Computed values

PBEsol predicts that cubic ordered RbCl0.25Br0.75 [Pm-3m] has an orientationally averaged effective hole mass (harmonic average) of 1.367 m_e, a Voigt–Reuss–Hill shear modulus of 7.24 GPa, a Young's modulus (Voigt–Reuss–Hill average) of 18.60 GPa, a stiffness matrix element C11 of 34.44 GPa and a stiffness matrix element C12 of 4.40 GPa.